PBEsol predicts that VB4 (Immm) (remark: without LO-TO splitting) has a highest phonon wavenumber at q = 0 (without LO–TO splitting) of 887 cm^-1. rev-vdW-DF2 gives Zr6P3Se4S2 (C2/m) a calculated bandgap of 0.0 eV.